Simulation summary

| Crystal | System | Theory | Remark | Result |
|---|---|---|---|---|
| Si0.5Ge0.5(100)-(2×1), with one H on each dimer atom | etch step (*Si)2(*SiH)GeH + HF(g) → (*Si)(*SiH)GeHF + *SiH (HF breaking the Ge-Si back bond), at a site where one Ge atom starts bonded to H at 1.54, Si at 2.40, Si at 2.41, Si at 2.44 Å, 1.22 nm² cell | transition-state theory on rev-vdW-DF2//r²SCAN+rVV10 | r2SCAN+rVV10 missed its lab check on barriers; a lower path may exist; one random arrangement of the alloy | log10 of the gas-surface reaction rate per open site in s⁻¹ at 1 Torr and 25 °C, gas phase as the initial state -21.1; log10 of the gas-surface reaction rate per open site in s⁻¹ at 1 Torr and 250 °C, gas phase as the initial state -10.6; log10 of the gas-surface reaction rate per open site in s⁻¹ at 1 Torr and 600 °C, gas phase as the initial state -5.0; log10 of the kinetic constant in s⁻¹ for the adsorbed molecule passing over the barrier at 25 °C -14.8; log10 of the kinetic constant in s⁻¹ for the adsorbed molecule passing over the barrier at 250 °C -3.3 |
| otherwise passivated Si(001)-(2×1):Cl surface | reaction Si3H8(g) → SiH(SiH3)2* + H* (dissociative adsorption) at the two atoms of one dimer (bare Si and bare Si), slab area 2.36 nm² per cell | transition-state theory on HSE06-D3(BJ)//r²SCAN+rVV10 | r2SCAN+rVV10 missed its lab check on barriers | common logarithm of the reaction rate in s⁻¹ per open site under 1 Torr of reactant gas at 600 °C 4.6; common logarithm of the reaction rate in s⁻¹ per open site under 1 Torr of reactant gas at 800 °C 3.9; common logarithm of the reaction rate in s⁻¹ per open site under 1 Torr of reactant gas at 1000 °C 3.5; base-10 log of the elementary-step rate constant, in s⁻¹, from the adsorbed initial state at 400 °C 11.0; base-10 log of the elementary-step rate constant, in s⁻¹, from the adsorbed initial state at 600 °C 11.4; base-10 log of the elementary-step rate constant, in s⁻¹, from the adsorbed initial state at 800 °C 11.7 |